DFT results

crystal	symmetry	functional	modulus of rigidity (Hill average) [GPa]	VRH Young's modulus [GPa]	single-crystal elastic constant C11 [GPa]	single-crystal elastic constant C12 [GPa]	single-crystal elastic constant C44 [GPa]	Hill-averaged Poisson ratio
AuAlCr4S8	F-43m	MACE-MPA-0 (machine-learned potential)	32.61	87.17	120.8	73.05	40.19	0.337